Computed values

[RPBE//r2SCAN+rVV10] clean GaAs(111)B-2×2, neutral Se atom on As's site, 1.66 nm² cell (remark: r2SCAN+rVV10 missed its lab check; includes a rearrangement of the surface): adatom-bearing-site surface segregation energy relative to the fifth atomic layer (negative if favorable) = -0.33 eV